crystal	method	remark	result
RuAl/CdSe(000-1) interface	r2SCAN with HSE06 band edges	this method failed a lab check: a barrier's change between two contacts on one III–V crystal; this method failed a lab check: a barrier's change between two nitrides or other such compounds on Si or Ge	electron injection barrier 0.22 eV; hole injection barrier 1.20 eV
tetragonal TiAl(110)/rhombohedral KErS2(0001)	r2SCAN+rVV10 with HSE06 band edges	this method failed a lab check: a barrier's change between two metals on one substrate; 4f levels left out	electron injection barrier 2.92 eV; hole injection barrier 0.28 eV
K(110)/HfO2(110) (polar orthorhombic hafnia structure) stack	r2SCAN+rVV10 with HSE06 band edges	-	electron injection barrier 1.58 eV
YCu5/Ge(001) interface	r2SCAN with HSE06 band edges	this method failed its lab check	electron injection barrier 0.40 eV; hole injection barrier 0.25 eV
Pm-3m ZrIr3(100) on P42/mnm MgF2(110)	r2SCAN+rVV10 with HSE06 band edges	this method failed a lab check: a barrier's change between two metals on one substrate	electron injection barrier 2.84 eV; hole injection barrier 6.79 eV
IrSn/ZnTe(110) interface	r2SCAN with HSE06 band edges	this method failed its lab check	electron injection barrier 1.23 eV; hole injection barrier 0.73 eV
Im-3m W(110) on P212121 Ag2GeO3(011)	r2SCAN+rVV10 with HSE06 band edges	this method failed a lab check: a barrier's change between two metals on one substrate	electron injection barrier -0.05 eV; hole injection barrier 1.29 eV
orthorhombic Cu3Sn(021)/cubic SrSe(100)	r2SCAN+rVV10 with HSE06 band edges	this method failed a lab check: a barrier's change between two metals on one substrate	electron injection barrier 1.10 eV; hole injection barrier 1.84 eV
Mo(110) on CaF2(111) (fluorite structure)	r2SCAN+rVV10 with HSE06 band edges	-	electron injection barrier 3.24 eV
TaPd3/Si(001) interface	r2SCAN with HSE06 band edges	this method failed its lab check	electron injection barrier 0.46 eV; hole injection barrier 0.66 eV
Y3Si5/Si(111) interface, with segregated Sb	r2SCAN with HSE06 band edges	this method failed its lab check	electron injection barrier 0.03 eV; hole injection barrier 1.08 eV
Co(0001)/YTaO4(−111) (M′-fergusonite structure) stack	r2SCAN+rVV10 with HSE06 band edges	-	electron injection barrier 1.85 eV